DFT results

Crystal; Space group; Case; Method; Electron work function [eV]
Hf2TiSi2; P4/mbm; (101) surface, 11.3 Å film; r²SCAN; 3.8
(100) LaRhPdP₂ surface; P4/nmm; 8.4 Å thick film; TM; 4.0
(110) RhCoZnAl surface; F-43m; 8.2 Å thick film; LDA; 4.8
Nb5WMn4; P4/mmm; (110) surface, 8.7 Å film; HSE06; 4.5
(100) LaPtInGa₂ surface; P4/nmm; 8.8 Å thick film; optB88-vdW; 4.1
GdCu; -; slab model of the (110) surface, ~12 Å thick, outermost Cu replaced by Ag; HSE06; 3.3
(110) Ir₂Ni surface; Immm; 13.0 Å thick film; GGA-PBEsol; 5.5
Pb4STe3; C2/m; (100) surface, 7.3 Å film; LDA; 5.1
Ti3In; I4/mmm; (100) surface, 6.0 Å film; LDA; 4.1
(11-20) Mg₄PtSi₂ surface; R-3m; 6.6 Å thick film; r²SCAN; 4.0
(110) MgSc₂Ni surface; P4/mmm; 4.5 Å thick film; LDA; 3.4
(010) NiCu₅Al₆ surface; Cmmm; 6.2 Å thick film; r²SCAN+rVV10; 4.8
(100) Hf₂CoGe₂ surface; P4/mbm; 12.4 Å thick film; HSEsol; 3.9
(001) RuNi₄ surface; Immm; 6.2 Å thick film; r²SCAN; 4.1
(11-20) Rb₂NaMnH₆ surface; P-3m1; 8.9 Å thick film; rev-vdW-DF2; 2.3
(010) Pt₅In surface; C2/m; 8.5 Å thick film; r²SCAN; 5.2
(010) Ge₂Si₂C surface; Cm; 5.4 Å thick film; vdW-DF3-opt1; 5.2
(11-20) Ti₂CAs surface; R-3m; 6.3 Å thick film; LDA; 4.3
(010) Sc₆Se₅S surface; C2/m; 11.4 Å thick film; LDA; 3.4
(110) Pd₄In₃Al surface; P4/mmm; 6.6 Å thick film; HSE12; 4.6
MgHfSn2; R-3m; (11-20) surface, 8.3 Å film; HSE12; 3.9
(010) ZrMoSi surface; Pnma; 3.5 Å thick film; HSE06; 3.8
TaNb4Mn5; P4/mmm; (101) surface, 8.9 Å film; GGA-PBEsol; 4.0
(110) B19 MoPt surface; -; 5.8 Å thick film; LDA; 4.9